DFT results

Crystal  Symmetry  System  Theory  Remark  Result
γ-copper(II) molybdate  -  substitutional N impurity at the O site (N_O) (site 6 of 12), 1 in 24  vdW-DF-C09  -  net spin magnetic moment per cell 2.974 Bohr magnetons; maximum local spin moment 0.526 Bohr magnetons
CsNa2TaS4  I-42m  Cd substituting for Na, 1 in 8  r2SCAN+rVV10  -  net spin magnetic moment per cell 1 Bohr magnetons; maximum local spin moment 0.174 Bohr magnetons
antiferrodistortive strontium titanium oxide  -  substitutional Au impurity at the Ti site (Au_Ti), 1 in 8  DFT (r2SCAN)  doubtful  net spin magnetic moment per cell 0.111 Bohr magnetons; maximum local spin moment 0.049 Bohr magnetons
LiSr4Fe3O12  Im-3m  neutral O self-interstitial (O_i), 40-atom cell  HSE12s  doubtful  net spin magnetic moment per cell 21.24 Bohr magnetons
MgZn4S4Te  R3m  substitutional Sb impurity at the S site (Sb_S) (site 3 of 4), 1 in 16  DFT (r2SCAN)  doubtful  net spin magnetic moment per cell 0.111 Bohr magnetons; maximum local spin moment 0.027 Bohr magnetons
ZnAl6SnN8  P-42m  substitutional Pb impurity at the Al site (Pb_Al) (site 3 of 3), 1 in 12  v2-sregTM  doubtful: the moment doesn't fit the electron count, so bands are partly filled on this k-mesh  net spin magnetic moment per cell 0.773 Bohr magnetons; maximum local spin moment 0.109 Bohr magnetons
BaSr2O  Fd-3m  neutral O self-interstitial (O_i), 32-atom cell  DFT-LDA  doubtful  net spin magnetic moment per cell 0.285 Bohr magnetons; maximum local spin moment 0.025 Bohr magnetons
MgHg2Zn2Se5  I-4m2  substitutional Cu impurity at the Zn site (Cu_Zn), 1 in 10  vdW-DF  doubtful: the moment doesn't fit the electron count, so bands are partly filled on this k-mesh  net spin magnetic moment per cell 0.766 Bohr magnetons; maximum local spin moment 0.210 Bohr magnetons
indium monosulfide (InS)  Pnnm  substitutional Ti impurity at the In site (Ti_In), 25% Ti  r2SCAN+SOC  -  net spin magnetic moment per cell 0.997 Bohr magnetons; maximum local spin moment 0.822 Bohr magnetons; largest absolute orbital contribution to an atom's magnetic moment 0.015 Bohr magnetons
wolframite-type magnesium tungsten oxide  P2/c  substitutional Y impurity at the W site (Y_W), 1 in 8  DFT (PBEsol)  -  net spin magnetic moment per cell 3 Bohr magnetons; maximum local spin moment 0.632 Bohr magnetons
Sn3Si4Ge7  R3  neutral Ge vacancy (site 2 of 3), 28-atom cell  r2SCANh  doubtful: a label or description may not fit the structure that was computed  net spin magnetic moment per cell 2 Bohr magnetons; maximum local spin moment 0.177 Bohr magnetons
NaCl-type manganese mononitride  -  substitutional Bi impurity at the Mn site (Bi_Mn), 1 in 16  DFT (r2SCAN)  not the ground state; doubtful  net spin magnetic moment per cell 57.02 Bohr magnetons
Cd3AsCl2Br  Pm  substitutional S impurity at the Cl site (S_Cl) (2-fold site), 1 in 8  mBEEF  doubtful  net spin magnetic moment per cell 0.333 Bohr magnetons; maximum local spin moment 0.041 Bohr magnetons
Ag2InAlTe4  I-4  substitutional Pb impurity at the In site (Pb_In), 1 in 5  DFT-LDA  doubtful  net spin magnetic moment per cell 0.428 Bohr magnetons; maximum local spin moment 0.080 Bohr magnetons
thortveitite-type scandium pyrogermanate  -  substitutional vanadium impurity at the Ge site, 25% V  AM05  -  net spin magnetic moment per cell 1 Bohr magnetons; maximum local spin moment 0.886 Bohr magnetons
NbW4CrN6  P-6m2  neutral W-site vacancy (V_W) (site 2 of 2), 48-atom cell  HSEsol  not the ground state  net spin magnetic moment per cell 11.22 Bohr magnetons; maximum local spin moment 2.670 Bohr magnetons
chalcopyrite AIS  I-42d  substitutional Ti impurity at the In site (Ti_In), 1 in 10  DFT (PBEsol)  doubtful: the moment doesn't fit the electron count, so bands are partly filled on this k-mesh  net spin magnetic moment per cell 0.750 Bohr magnetons; maximum local spin moment 0.501 Bohr magnetons
AgCrTiS4  P2/m  neutral Ti-site vacancy (V_Ti), 28-atom cell  DFT (PBEsol)  -  net spin magnetic moment per cell 10.01 Bohr magnetons; maximum local spin moment 2.524 Bohr magnetons
MgZn7O8  R3m  substitutional Ni impurity at the Zn site (Ni_Zn) (site 4 of 7), 1 in 21  DFT (r2SCAN)  -  net spin magnetic moment per cell 2 Bohr magnetons; maximum local spin moment 1.638 Bohr magnetons
Cd6S5Se  P31m  neutral Cd-site vacancy (V_Cd) (site 2 of 3), 36-atom cell  DFT-LDA  doubtful: the moment doesn't fit the electron count, so bands are partly filled on this k-mesh  net spin magnetic moment per cell 0.815 Bohr magnetons; maximum local spin moment 0.170 Bohr magnetons
Ti2ZrMoTe8  -  neutral Ti vacancy in a sheet, 24-atom cell  mBEEF  not the ground state; doubtful  net spin magnetic moment per cell 2.24 Bohr magnetons
nickel selenite (NiSeO3)  Pnma  neutral O-site vacancy (V_O) (3-fold site), 40-atom cell  optPBE-vdW  not the ground state; doubtful: the moment doesn't fit the electron count, so bands are partly filled on this k-mesh  net spin magnetic moment per cell 15.76 Bohr magnetons; maximum local spin moment 1.589 Bohr magnetons
orthorhombic CsPbCl3  Pnma  Al substituting for Pb, 25% Al  TM  doubtful  net spin magnetic moment per cell 0.333 Bohr magnetons; maximum local spin moment 0.056 Bohr magnetons
Ba2ZrTiN4  P4mm  neutral N-site vacancy (V_N) (next to 1 Ti), 32-atom cell  DFT (PBEsol)  doubtful  net spin magnetic moment per cell 0.443 Bohr magnetons; maximum local spin moment 0.070 Bohr magnetons
hexagonal diamond Si  P63/mmc  Co substituting for Si, 1 in 36  PBEsol+U  doubtful  net spin magnetic moment per cell 1 Bohr magnetons; maximum local spin moment 1.111 Bohr magnetons
MgZn3S4  P-43m  substitutional As impurity at the S site (As_S), 1 in 16  DFT (PBEsol)  -  net spin magnetic moment per cell 0.997 Bohr magnetons; maximum local spin moment 0.281 Bohr magnetons
α-silver gallium oxide  -  substitutional Fe impurity at the Ga site (Fe_Ga), 1 in 13  r2SCAN+rVV10  -  net spin magnetic moment per cell 5 Bohr magnetons; maximum local spin moment 4.052 Bohr magnetons
In4SnO8  C2/m  neutral In-site vacancy (V_In) (4-fold site), 26-atom cell  optB86b-vdW  -  net spin magnetic moment per cell 3.001 Bohr magnetons; maximum local spin moment 0.637 Bohr magnetons
Sr3ZnPtO6  R-3c  substitutional Ga impurity at the Zn site (Ga_Zn), 1 in 4  hybrid DFT (HSE06)  -  net spin magnetic moment per cell 1 Bohr magnetons; maximum local spin moment 0.284 Bohr magnetons
RaAl2Te4  I422  Y substituting for Ra, 1 in 4  r2SCAN+rVV10  doubtful  net spin magnetic moment per cell 0.499 Bohr magnetons; maximum local spin moment 0.180 Bohr magnetons
ScCd3InO6  R3m  substitutional Pb impurity at the In site (Pb_In), 1 in 4  WC  doubtful: the moment doesn't fit the electron count, so bands are partly filled on this k-mesh  net spin magnetic moment per cell 0.555 Bohr magnetons; maximum local spin moment 0.093 Bohr magnetons
Ga2Te5  I4/m  Nb substituting for Ga, 25% Nb  DFT (PBEsol)  doubtful  net spin magnetic moment per cell 0.445 Bohr magnetons; maximum local spin moment 0.314 Bohr magnetons